Simulation summary

r2SCAN gives orthorhombic intermetallic CoAgSn2 (Pmn21) (keeping the CoAgGe2 lattice) a computed electronic band gap of 0.00 eV.
PBE0@PBE predicts that cubic perovskite YAlO3 (at a pressure of 5 GPa) has a computed electronic band gap of 5.44 eV.
r2SCAN predicts that orthorhombic intermetallic TiW2 (Fmmm) has a computed electronic band gap of 0.00 eV.
PBE0@PBE predicts that tetragonal SrZrO3 (-3% [110] uniaxial strain) has a computed electronic band gap of 6.20 eV.
PBE+D3(BJ)-ATM gives ZrHfO4 (P4/mmm) a computed electronic band gap of 3.34 eV.
PBE predicts that monoclinic Se3 Sn2 Sr2 Te3 (Cm) (keeping the Ca2Sn2Se3Te3 lattice) has a computed electronic band gap of 0.00 eV.
rev-vdW-DF2 predicts that trigonal GeSb4Te7 (+2.4% biaxial strain parallel to (0001), zero out-of-plane strain) (remark: doubtful: the gap is so narrow that the bands may be crossed or inverted) has a computed electronic band gap of 0.14 eV. As measured, GeSb4Te7 (amorphous) has an optical gap of 0.5 eV (film, optical transmission).
revTPSS predicts that monoclinic Ni1 S4 Sb1 (P2/m) has a computed electronic band gap of 0.00 eV.